First-principles data

r2SCAN meta-GGA gives the (100) surface of RbBa2TaO5 (Immm) (6.1 Å film) a calculated VBM–CBM gap of 2.47 eV.